Relaxed structures from a DFT study of the reaction O-H* + Y(MeCp)3 → O-Y(MeCp)2* + MeCpH (first ligand exchange) on hydroxylated bixbyite Y2O3(111), with 3.1 bridging OH per nm²

They can include metastable forms and reference structures, such as a clean host or a free molecule. Learned potentials proposed many of the starting structures, and made any amorphous part.

A slab (C12H25O78Y49), relaxed in r2SCAN+rVV10 with the first 49 atoms held:
164
Lattice="14.9658 0 0 -7.4829 12.9608 0 0 0 30" pbc="T T F"
H -1.825 3.313 6.002
H 5.525 9.718 6.001
H -3.696 12.884 6
H 0.259 6.599 6.153
H -1.896 9.438 6.152
H 1.63 9.884 6.155
O -1.912 3.443 6.949
O 5.454 9.577 6.948
O -3.539 12.894 6.947
O 0.044 6.606 7.089
O -1.782 9.615 7.089
O 1.737 9.692 7.09
O 3.625 6.319 7.573
O -3.821 6.657 7.573
O 0.195 12.936 7.573
O 10.947 0.073 7.771
O 9.253 3.141 7.771
O 2.074 3.438 7.77
O 5.58 3.372 7.772
O 7.615 6.438 7.772
O 9.425 9.44 7.77
Y -1.958 5.545 8.085
Y 3.656 8.487 8.086
Y -1.699 11.879 8.085
Y 3.739 2.058 8.239
Y 7.326 2.067 8.162
Y 11.31 2.204 8.24
Y 9.509 5.306 8.162
Y 5.612 5.577 8.162
Y 7.398 8.688 8.24
Y 1.765 5.472 8.427
Y -0.001 8.637 8.361
Y -3.624 8.691 8.426
Y 1.857 11.748 8.427
Y 0.221 2.395 8.503
Y -5.519 11.567 8.505
Y 5.295 11.95 8.504
O 1.839 0.818 8.775
O 13.335 1.179 8.775
O 7.274 10.954 8.776
O 5.481 0.798 9.087
O 11.531 4.343 9.086
O -0.263 4.528 9.118
O 5.435 7.81 9.087
O 3.69 10.464 9.118
O -3.429 10.92 9.118
O -1.657 7.545 9.301
O 1.773 7.75 9.302
O -0.12 10.617 9.302
O 7.559 2.316 10.312
O 5.677 5.239 10.317
O 9.165 5.393 10.305
O 11.02 1.919 10.476
O 3.634 2.457 10.493
O 7.788 8.593 10.476
O -4.032 8.605 10.635
O 1.988 12.135 10.65
O 0.23 2.147 10.728
O 2.052 5.164 10.652
O -5.731 11.679 10.728
O 5.498 12.074 10.732
Y 2.093 0.936 11.105
Y 13.094 1.336 11.114
Y 7.258 10.684 11.128
Y 5.608 1.349 11.19
Y 10.994 4.181 11.192
Y 5.872 7.439 11.17
Y -0.012 4.323 11.315
Y -3.734 10.784 11.313
Y 3.733 10.787 11.325
Y 7.476 4.322 11.357
Y 9.122 1.209 11.486
Y 3.958 4.445 11.528
Y 1.861 7.284 11.543
Y 9.356 7.297 11.478
Y -2.095 7.683 11.536
Y 0.224 10.928 11.546
O -0.211 6.499 11.918
O 1.972 9.493 11.945
O -1.747 9.898 11.911
O 4.025 0.011 11.98
O 12.935 3.456 11.989
O 5.506 9.464 12.017
O 7.172 0.055 12.186
O 11.316 6.194 12.169
O 3.971 6.739 12.156
O 5.757 3.252 12.405
O 9.261 3.388 12.383
O 7.396 6.336 12.389
O 1.641 1.09 13.336
O 13.179 0.852 13.353
O 7.617 11.033 13.373
O 0.292 4.116 13.485
O -4.042 10.649 13.512
O 3.763 11.143 13.52
O 9.51 0.819 13.583
O 9.483 7.854 13.573
O 3.387 4.402 13.703
O -1.827 7.796 13.859
O 0.195 10.637 13.859
O 1.695 7.38 13.972
Y -1.735 3.107 14.214
Y -0.227 6.198 14.175
Y 2.185 9.674 14.18
Y 5.661 9.923 14.216
Y -1.979 10.001 14.156
Y -3.859 12.883 14.179
Y 3.826 6.549 14.317
Y -0.008 0.075 14.393
Y -3.736 6.584 14.405
Y 0.072 12.901 14.424
Y 1.896 3.011 14.535
Y 9.345 3.056 14.532
Y 7.687 6.598 14.538
Y 11.305 0.149 14.566
Y 5.462 3.344 14.554
Y 9.179 9.754 14.563
O -2.1 5.171 14.781
O 7.337 2.191 14.92
O 9.41 5.268 14.913
O 5.759 5.529 14.922
O 4.049 8.641 14.886
O -1.953 12.132 14.871
O 3.843 1.96 14.968
O 11.33 2.311 15.046
O 7.29 8.694 15.08
O -0.063 2.096 15.576
O 5.718 11.922 15.59
O -5.668 11.985 15.565
O -3.891 8.742 15.682
O 2.026 11.94 15.689
O 0.98 4.802 16.108
H 5.786 11.732 16.53
H -5.546 12.139 16.506
H 12.008 3.964 16.606
H -3.753 8.746 16.633
H 1.961 11.823 16.641
H 1.574 5.317 16.664
H 2.772 1.18 16.871
H 3.462 3.676 17.377
Y 0.098 3.139 17.5
C 12.508 3.843 17.552
C 2.409 1.751 17.712
H 12.139 1.706 18.026
C 2.785 3.082 17.977
H -1.664 5.882 17.963
H -7.13 12.622 18.036
C 12.573 2.656 18.311
C -1.781 4.852 18.277
C 1.564 1.308 18.763
C -6.528 12.907 18.907
H -5.762 12.135 19.036
C 2.173 3.482 19.187
C -1.689 2.937 19.505
C -1.314 4.304 19.496
C 1.445 2.375 19.68
H 2.284 4.439 19.678
H -7.182 12.861 19.779
H -0.064 5.898 20.228
H 13.473 2.239 20.306
H 0.886 2.343 20.602
C -0.654 5.059 20.605
H 0.008 4.424 21.197
H -1.399 5.473 21.291

A slab (C12H25O78Y49), relaxed in r2SCAN+rVV10 with the first 49 atoms held:
164
Lattice="14.9658 0 0 -7.4829 12.9608 0 0 0 30" pbc="T T F"
H -1.825 3.313 6.002
H 5.525 9.718 6.001
H -3.696 12.884 6
H 0.259 6.599 6.153
H -1.896 9.438 6.152
H 1.63 9.884 6.155
O -1.912 3.443 6.949
O 5.454 9.577 6.948
O -3.539 12.894 6.947
O 0.044 6.606 7.089
O -1.782 9.615 7.089
O 1.737 9.692 7.09
O 3.625 6.319 7.573
O -3.821 6.657 7.573
O 0.195 12.936 7.573
O 10.947 0.073 7.771
O 9.253 3.141 7.771
O 2.074 3.438 7.77
O 5.58 3.372 7.772
O 7.615 6.438 7.772
O 9.425 9.44 7.77
Y -1.958 5.545 8.085
Y 3.656 8.487 8.086
Y -1.699 11.879 8.085
Y 3.739 2.058 8.239
Y 7.326 2.067 8.162
Y 11.31 2.204 8.24
Y 9.509 5.306 8.162
Y 5.612 5.577 8.162
Y 7.398 8.688 8.24
Y 1.765 5.472 8.427
Y -0.001 8.637 8.361
Y -3.624 8.691 8.426
Y 1.857 11.748 8.427
Y 0.221 2.395 8.503
Y -5.519 11.567 8.505
Y 5.295 11.95 8.504
O 1.839 0.818 8.775
O 13.335 1.179 8.775
O 7.274 10.954 8.776
O 5.481 0.798 9.087
O 11.531 4.343 9.086
O -0.263 4.528 9.118
O 5.435 7.81 9.087
O 3.69 10.464 9.118
O -3.429 10.92 9.118
O -1.657 7.545 9.301
O 1.773 7.75 9.302
O -0.12 10.617 9.302
O 7.581 2.327 10.312
O 5.72 5.242 10.309
O 9.17 5.42 10.323
O 11.029 1.934 10.48
O 3.645 2.437 10.473
O 7.782 8.568 10.473
O 2.038 5.144 10.635
O 1.994 12.156 10.641
O 0.221 2.142 10.731
O -4.046 8.602 10.657
O -5.725 11.68 10.726
O 5.509 12.087 10.734
Y 2.099 0.94 11.119
Y 13.093 1.339 11.128
Y 7.268 10.658 11.092
Y 5.629 1.343 11.186
Y 10.994 4.198 11.193
Y 5.825 7.418 11.186
Y 0.002 4.309 11.324
Y -3.733 10.789 11.322
Y 3.736 10.82 11.314
Y 7.487 4.328 11.381
Y 9.142 1.222 11.497
Y 3.974 4.428 11.468
Y 1.866 7.276 11.517
Y 9.325 7.31 11.526
Y -2.106 7.683 11.54
Y 0.23 10.941 11.538
O -0.233 6.471 11.904
O 1.987 9.513 11.895
O 5.49 9.48 11.947
O -1.738 9.901 11.91
O 4.041 0.013 11.984
O 12.924 3.468 12.019
O 3.928 6.674 12.145
O 7.205 0.066 12.191
O 11.282 6.211 12.22
O 5.792 3.231 12.392
O 9.286 3.401 12.406
O 7.364 6.351 12.452
O 1.641 1.102 13.335
O 7.676 10.898 13.319
O 13.168 0.844 13.382
O 0.265 4.11 13.532
O -4.019 10.643 13.535
O 9.584 0.827 13.588
O 3.438 4.262 13.563
O 3.79 11.137 13.562
O 9.371 7.871 13.662
O 1.63 7.444 13.84
O -1.831 7.789 13.841
O 0.231 10.635 13.853
Y -0.212 6.218 14.149
Y 2.192 9.601 14.105
Y 5.628 9.925 14.134
Y -1.755 3.133 14.228
Y -1.945 10.008 14.155
Y -3.831 12.929 14.191
Y 7.453 12.885 14.346
Y 3.642 6.388 14.378
Y -3.736 6.582 14.437
Y 0.109 12.908 14.439
Y 5.462 3.335 14.544
Y 11.325 0.143 14.638
Y 1.946 3.046 14.555
Y 9.365 3.056 14.557
Y 7.627 6.612 14.613
Y 9.241 9.784 14.62
O 4.088 8.508 14.653
O 7.363 2.199 14.907
O -2.092 5.186 14.865
O 9.335 5.291 14.944
O 5.71 5.513 14.949
O -1.92 12.142 14.858
O 3.835 1.976 15.084
O 11.358 2.314 15.128
O -5.604 12.081 15.447
O 7.25 8.84 15.498
O -0.047 2.01 15.56
O 1.869 5.204 15.671
O -3.811 8.703 15.667
O 6.087 11.615 15.674
O 1.983 12.118 15.741
H 3.551 10.341 16.426
H -5.579 12.233 16.394
H -0.268 1.993 16.496
H 1.805 5.336 16.62
H -3.676 8.693 16.619
H 1.931 11.891 16.673
H 4.396 7.85 16.962
H -4.866 10.396 17.028
C 4 9.999 17.345
Y 6.652 10.121 17.279
C 4.446 8.691 17.634
H 4.357 12.864 17.694
C -5.627 10.33 17.789
H -6.132 12.479 18.219
H 9.314 8.15 18.257
C 4.309 10.838 18.445
C -6.244 11.425 18.444
C 8.987 9.155 18.495
C 4.021 12.301 18.572
H 2.953 12.505 18.698
C 5.034 8.71 18.915
H 5.456 7.86 19.428
C 4.937 10.029 19.415
H 4.53 12.725 19.44
C 8.004 10.915 19.546
C 8.182 9.511 19.594
H 7.679 7.563 20.35
H 7.45 11.505 20.262
H 5.282 10.376 20.378
C 7.757 8.595 20.694
H 6.799 8.881 21.129
H 8.495 8.612 21.502

A slab (C12H25O78Y49), relaxed in r2SCAN+rVV10 with the first 49 atoms held:
164
Lattice="14.9658 0 0 -7.4829 12.9608 0 0 0 30" pbc="T T F"
H -1.825 3.313 6.002
H 5.525 9.718 6.001
H -3.696 12.884 6
H 0.259 6.599 6.153
H -1.896 9.438 6.152
H 1.63 9.884 6.155
O -1.912 3.443 6.949
O 5.454 9.578 6.948
O -3.539 12.894 6.947
O 0.044 6.606 7.089
O -1.782 9.615 7.089
O 1.737 9.692 7.09
O 3.625 6.319 7.573
O -3.821 6.657 7.573
O 0.195 12.936 7.573
O 10.947 0.073 7.771
O 9.253 3.142 7.771
O 2.074 3.438 7.77
O 5.58 3.372 7.772
O 7.615 6.438 7.772
O 9.425 9.44 7.77
Y -1.958 5.546 8.085
Y 3.656 8.487 8.086
Y -1.699 11.879 8.085
Y 3.739 2.058 8.239
Y 7.326 2.067 8.162
Y 11.31 2.204 8.24
Y 9.509 5.306 8.162
Y 5.612 5.577 8.162
Y 7.398 8.688 8.24
Y 1.765 5.472 8.426
Y -0.001 8.637 8.362
Y -3.624 8.691 8.426
Y 1.857 11.748 8.427
Y 0.221 2.395 8.503
Y -5.519 11.567 8.505
Y 5.295 11.95 8.504
O 1.839 0.818 8.775
O 13.334 1.179 8.775
O 7.274 10.954 8.776
O 5.481 0.798 9.087
O 11.531 4.343 9.086
O -0.264 4.528 9.118
O 5.435 7.81 9.087
O 3.69 10.464 9.118
O -3.429 10.92 9.118
O -1.657 7.545 9.301
O 1.773 7.75 9.302
O -0.12 10.617 9.302
O 7.565 2.31 10.312
O 5.678 5.236 10.316
O 9.164 5.384 10.303
O 11.03 1.922 10.484
O 3.636 2.454 10.492
O 7.78 8.589 10.475
O -4.049 8.608 10.626
O 1.989 12.137 10.649
O 0.237 2.153 10.736
O 2.052 5.163 10.655
O -5.736 11.679 10.726
O 5.498 12.077 10.733
Y 2.097 0.931 11.107
Y 13.098 1.339 11.127
Y 7.252 10.681 11.126
Y 5.613 1.344 11.19
Y 11.005 4.181 11.197
Y 5.863 7.434 11.172
Y 0.006 4.313 11.333
Y -3.738 10.791 11.308
Y 3.734 10.791 11.327
Y 7.478 4.315 11.358
Y 9.13 1.21 11.491
Y 3.963 4.436 11.53
Y 1.873 7.287 11.531
Y 9.341 7.289 11.47
Y -2.132 7.702 11.505
Y 0.225 10.928 11.544
O -0.229 6.518 11.875
O 1.976 9.489 11.947
O -1.75 9.91 11.892
O 4.029 0.009 11.976
O 12.958 3.464 12.011
O 5.496 9.461 12.009
O 7.182 0.055 12.19
O 11.303 6.197 12.157
O 3.964 6.73 12.168
O 5.763 3.24 12.407
O 9.269 3.388 12.386
O 7.385 6.328 12.386
O 1.645 1.057 13.334
O 13.177 0.855 13.361
O 7.602 11.017 13.364
O -4.041 10.636 13.496
O 3.761 11.144 13.523
O 9.522 0.825 13.59
O 0.319 4.194 13.563
O 9.463 7.84 13.561
O 3.403 4.37 13.692
O -1.88 7.821 13.81
O 0.193 10.629 13.853
O 1.666 7.367 13.978
Y -0.3 6.292 14.066
Y -1.988 10.014 14.144
Y 2.187 9.679 14.184
Y 5.655 9.91 14.212
Y -3.862 12.87 14.179
Y -1.717 3.126 14.262
Y 3.803 6.522 14.334
Y -0.009 0.061 14.398
Y -3.77 6.584 14.403
Y 0.078 12.899 14.425
Y 9.351 3.053 14.538
Y 7.666 6.59 14.537
Y 9.171 9.744 14.546
Y 11.317 0.153 14.573
Y 1.926 2.975 14.558
Y 5.457 3.329 14.559
O -2.112 5.201 14.754
O 7.345 2.187 14.926
O 9.39 5.265 14.914
O 5.744 5.517 14.93
O 4.04 8.622 14.87
O -1.947 12.131 14.864
O 3.856 1.928 15.013
O 11.34 2.319 15.087
O 7.281 8.684 15.077
O -5.643 11.936 15.51
O -0.089 2.061 15.57
O 5.714 11.902 15.59
O -3.9 8.731 15.667
O 2.027 11.923 15.682
H -5.465 12.062 16.447
H 5.78 11.718 16.531
O 1.777 3.977 16.629
H -3.767 8.735 16.619
H 1.959 11.804 16.634
H 12.136 3.712 16.833
H -1.012 5.675 16.893
H 2.761 0.883 17.106
H 2.584 4.125 17.128
H -7.053 12.432 17.52
Y 0.188 2.735 17.65
C -2.168 3.952 17.655
C -1.214 4.989 17.7
C 2.093 0.92 17.958
C 0.876 0.219 18.162
C 12.831 3.29 18.91
C -0.598 4.97 18.973
C 2.267 1.783 19.059
H 3.104 2.452 19.21
H 12.184 2.477 19.211
H 0.162 5.655 19.327
H 5.889 12.601 19.264
C 0.305 0.641 19.386
C -1.192 3.943 19.741
C 1.174 1.612 19.935
C 14.049 0.052 20.017
H 13.488 0.787 20.595
H 6.83 12.197 20.695
H 1.037 2.116 20.879
C -1.004 3.742 21.21
H -1.12 2.701 21.511
H -0.021 4.083 21.54
H -1.749 4.321 21.764

A slab (C12H25O78Y49), relaxed in r2SCAN+rVV10 with the first 49 atoms held:
164
Lattice="14.9658 0 0 -7.4829 12.9608 0 0 0 30" pbc="T T F"
H -1.825 3.313 6.002
H 5.525 9.718 6.001
H -3.696 12.884 6
H 0.259 6.599 6.153
H -1.896 9.438 6.152
H 1.63 9.884 6.155
O -1.912 3.443 6.949
O 5.454 9.578 6.948
O -3.539 12.895 6.947
O 0.044 6.606 7.089
O -1.782 9.615 7.089
O 1.737 9.692 7.09
O 3.625 6.319 7.573
O -3.821 6.657 7.573
O 0.195 12.936 7.573
O 10.947 0.073 7.771
O 9.253 3.142 7.771
O 2.075 3.438 7.77
O 5.58 3.372 7.772
O 7.615 6.438 7.772
O 9.425 9.44 7.77
Y -1.958 5.546 8.085
Y 3.656 8.487 8.086
Y -1.699 11.879 8.085
Y 3.739 2.058 8.239
Y 7.326 2.067 8.162
Y 11.31 2.204 8.24
Y 9.509 5.306 8.162
Y 5.612 5.577 8.163
Y 7.398 8.689 8.24
Y 1.765 5.472 8.427
Y -0.001 8.637 8.362
Y -3.624 8.691 8.426
Y 1.857 11.748 8.427
Y 0.221 2.395 8.503
Y -5.519 11.567 8.505
Y 5.295 11.95 8.504
O 1.839 0.818 8.775
O 13.335 1.179 8.775
O 7.274 10.954 8.776
O 5.481 0.798 9.087
O 11.531 4.343 9.086
O -0.263 4.528 9.118
O 5.435 7.81 9.087
O 3.69 10.464 9.118
O -3.429 10.92 9.118
O -1.657 7.545 9.301
O 1.773 7.75 9.302
O -0.12 10.617 9.302
O 7.567 2.309 10.313
O 5.678 5.234 10.316
O 9.162 5.381 10.302
O 11.03 1.922 10.483
O 3.637 2.453 10.493
O 7.778 8.589 10.472
O -4.049 8.61 10.624
O 1.99 12.138 10.649
O 0.238 2.154 10.737
O 2.05 5.161 10.658
O -5.736 11.678 10.726
O 5.498 12.077 10.733
Y 2.098 0.931 11.105
Y 13.099 1.339 11.125
Y 7.251 10.68 11.125
Y 5.615 1.342 11.19
Y 11.006 4.181 11.197
Y 5.86 7.433 11.171
Y 0.005 4.317 11.339
Y -3.738 10.789 11.308
Y 3.734 10.791 11.327
Y 7.479 4.314 11.36
Y 9.132 1.211 11.493
Y 3.963 4.436 11.529
Y 1.868 7.285 11.536
Y 9.338 7.29 11.462
Y -2.13 7.702 11.504
Y 0.227 10.929 11.544
O -0.232 6.518 11.877
O 1.976 9.49 11.946
O -1.748 9.911 11.892
O 4.031 0.007 11.977
O 12.958 3.461 12.011
O 5.495 9.461 12.008
O 11.298 6.201 12.146
O 7.184 0.057 12.192
O 3.963 6.728 12.168
O 5.764 3.239 12.407
O 9.272 3.389 12.39
O 7.383 6.327 12.383
O 1.648 1.054 13.332
O 13.177 0.853 13.359
O 7.603 11.012 13.361
O -4.038 10.634 13.499
O 3.761 11.143 13.524
O 9.527 0.828 13.593
O 0.316 4.197 13.577
O 9.455 7.844 13.551
O 3.403 4.366 13.692
O -1.888 7.825 13.812
O 0.195 10.63 13.852
O 1.667 7.366 13.97
Y -0.312 6.298 14.084
Y -1.982 10.017 14.142
Y 2.187 9.675 14.183
Y 5.654 9.909 14.211
Y -3.86 12.868 14.178
Y -1.717 3.116 14.261
Y 3.8 6.52 14.332
Y -0.008 0.054 14.392
Y -3.785 6.589 14.386
Y 0.081 12.901 14.427
Y 9.361 3.054 14.544
Y 7.661 6.59 14.535
Y 9.169 9.742 14.545
Y 11.318 0.152 14.577
Y 1.928 2.967 14.552
Y 5.46 3.328 14.558
O -2.137 5.196 14.721
O 7.351 2.189 14.928
O 9.387 5.269 14.914
O 5.743 5.515 14.928
O 4.041 8.62 14.868
O -1.944 12.133 14.865
O 3.86 1.925 15.013
O 11.349 2.315 15.1
O 7.28 8.684 15.079
O -5.646 11.935 15.509
O -0.083 2.044 15.568
O 5.718 11.9 15.589
O -3.917 8.716 15.673
O 2.026 11.924 15.684
H -5.471 12.058 16.446
H 5.787 11.719 16.53
H 0.508 5.973 16.594
H -1.122 6.76 16.625
H -3.795 8.722 16.627
H 1.958 11.804 16.635
O 1.815 3.917 16.653
H 12.441 4.333 16.698
H 2.64 4.003 17.137
H 2.802 0.81 17.159
C -0.34 6.284 17.227
C -1.946 4.252 17.605
H -7.019 12.371 17.586
Y 0.226 2.671 17.656
H 0.062 7.041 17.905
C 2.127 0.867 18.003
C -0.898 5.122 17.991
C 0.907 0.171 18.215
H 12.051 2.551 18.666
C 12.811 3.32 18.654
C 2.3 1.747 19.093
H 3.139 2.414 19.237
C -0.458 4.714 19.275
H 5.915 12.578 19.318
C 0.334 0.616 19.431
C -1.249 3.62 19.69
H 0.326 5.187 19.851
C 1.205 1.591 19.968
C 14.06 0.065 20.062
H 13.492 0.831 20.591
H -1.17 3.11 20.637
H 6.821 12.244 20.786
H 1.058 2.123 20.896

A slab (C12H25O78Y49), relaxed in r2SCAN+rVV10 with the first 49 atoms held:
164
Lattice="14.9658 0 0 -7.4829 12.9608 0 0 0 30" pbc="T T F"
H -1.825 3.313 6.002
H 5.525 9.718 6.001
H -3.696 12.884 6
H 0.259 6.599 6.153
H -1.896 9.438 6.152
H 1.63 9.884 6.155
O -1.912 3.443 6.949
O 5.454 9.577 6.948
O -3.539 12.894 6.947
O 0.044 6.606 7.089
O -1.782 9.615 7.089
O 1.737 9.692 7.09
O 3.625 6.319 7.573
O -3.821 6.657 7.573
O 0.195 12.936 7.573
O 10.947 0.073 7.771
O 9.253 3.141 7.771
O 2.074 3.438 7.77
O 5.58 3.372 7.772
O 7.615 6.438 7.772
O 9.425 9.44 7.77
Y -1.958 5.545 8.085
Y 3.656 8.487 8.086
Y -1.699 11.879 8.085
Y 3.739 2.058 8.239
Y 7.326 2.067 8.162
Y 11.31 2.204 8.24
Y 9.509 5.306 8.162
Y 5.612 5.577 8.162
Y 7.398 8.688 8.24
Y 1.765 5.472 8.427
Y -0.001 8.637 8.361
Y -3.624 8.691 8.426
Y 1.857 11.748 8.427
Y 0.221 2.395 8.503
Y -5.519 11.567 8.505
Y 5.295 11.95 8.504
O 1.839 0.818 8.775
O 13.335 1.179 8.775
O 7.274 10.954 8.776
O 5.481 0.798 9.087
O 11.531 4.343 9.086
O -0.263 4.528 9.118
O 5.435 7.81 9.087
O 3.69 10.464 9.118
O -3.429 10.92 9.118
O -1.657 7.545 9.301
O 1.773 7.75 9.302
O -0.12 10.617 9.302
O 7.57 2.31 10.309
O 5.691 5.237 10.307
O 9.166 5.385 10.302
O 11.025 1.929 10.476
O 3.64 2.439 10.481
O 7.774 8.578 10.471
O 2.04 5.159 10.646
O -4.037 8.612 10.642
O 1.998 12.157 10.641
O 0.231 2.147 10.733
O -5.733 11.68 10.738
O 5.51 12.079 10.733
Y 2.102 0.943 11.113
Y 13.093 1.342 11.107
Y 7.254 10.657 11.118
Y 5.615 1.336 11.191
Y 10.994 4.196 11.19
Y 5.829 7.417 11.188
Y 0.001 4.321 11.323
Y -3.75 10.784 11.334
Y 3.745 10.802 11.324
Y 7.476 4.313 11.356
Y 9.135 1.224 11.488
Y 3.965 4.439 11.492
Y 1.87 7.294 11.539
Y 9.338 7.291 11.465
Y -2.111 7.684 11.538
Y 0.247 10.948 11.521
O -0.237 6.49 11.922
O 1.985 9.521 11.905
O -1.734 9.914 11.896
O 4.027 0.007 12.019
O 12.932 3.467 11.998
O 5.488 9.454 12.008
O 7.194 0.067 12.19
O 11.314 6.201 12.174
O 3.935 6.7 12.192
O 5.78 3.225 12.395
O 9.273 3.402 12.399
O 7.374 6.319 12.383
O 13.177 0.864 13.344
O 1.647 1.107 13.344
O 7.614 10.966 13.348
O 0.273 4.116 13.526
O 9.441 7.826 13.544
O 3.783 11.136 13.533
O 9.545 0.84 13.587
O 3.43 4.283 13.594
O -4.012 10.622 13.573
O 0.23 10.672 13.837
O 1.63 7.471 13.854
O -1.857 7.837 13.906
Y 2.196 9.658 14.143
Y -1.9 10.048 14.105
Y -1.759 3.148 14.203
Y -0.215 6.231 14.155
Y 5.639 9.854 14.216
Y -3.864 12.895 14.231
Y 7.486 12.944 14.27
Y 3.641 6.429 14.427
Y -3.773 6.607 14.439
Y 0.102 12.928 14.426
Y 9.361 3.061 14.549
Y 5.445 3.329 14.546
Y 7.628 6.569 14.532
Y 11.326 0.149 14.577
Y 1.945 3.074 14.574
Y 9.211 9.668 14.621
O -2.087 5.189 14.818
O 7.355 2.203 14.928
O 5.696 5.496 14.93
O 4.017 8.567 14.871
O -1.928 12.158 14.884
O 9.375 5.271 14.968
O 3.81 1.963 15.1
O 11.356 2.319 15.11
O 7.273 8.657 15.112
O -5.697 11.997 15.53
O -0.05 2.023 15.553
O 5.756 11.897 15.565
O 1.839 5.223 15.688
O 2.028 11.997 15.706
O -4.226 8.451 15.892
H -0.283 2.029 16.485
H 5.865 11.712 16.502
H -5.669 12.18 16.473
H 1.726 5.351 16.634
H 1.969 11.862 16.656
H -1.325 7.189 16.935
H 11.84 5.222 16.955
H 8.16 10.117 17.145
C -2.923 5.896 17.777
C -1.942 6.908 17.779
Y -4.247 8.188 17.921
C 8.743 9.952 18.041
H -4.552 11.45 17.963
C -5.069 10.649 18.476
H 7.592 8.301 18.986
C 8.435 8.979 19.018
C 11.444 5.884 19.065
C -1.94 7.522 19.06
H 10.683 5.19 19.401
H -1.268 8.303 19.39
C -4.68 10.132 19.741
C -2.895 6.861 19.872
C 9.376 9.102 20.068
H -2.576 10.344 20.268
C -3.569 10.662 20.598
H -3.57 11.754 20.596
H 9.391 8.522 20.98
C -3.102 7.053 21.34
H 10.866 6.739 21.649
H -2.961 8.091 21.643
H -3.689 10.334 21.631
H -2.385 6.451 21.906
